Calculations on CdCuGeO4 (space group Pmc21) with PBEsol (remark: doubtful: the gap is so narrow that the bands may be crossed or inverted) yield a theoretical energy gap of 0.13 eV.
With PET-OMAD-S (machine-learned potential), we obtain for tetragonal MgAg3(100) (space group No. 139) (4.1 Å slab) a surface energy per unit area of 1.12 J m-2.